Computed values

At the HSE12s level, Ti3Au [P4/mmm] (-1% biaxial strain in the (001) plane) shows a lowest optical phonon at the zone centre (negative if imaginary) of 105.3 cm⁻¹.
According to HSE06, Al4GeHfO10 [Amm2] (at 10 GPa) has a lowest optical phonon at the zone centre (negative if imaginary) of 127.9 cm⁻¹.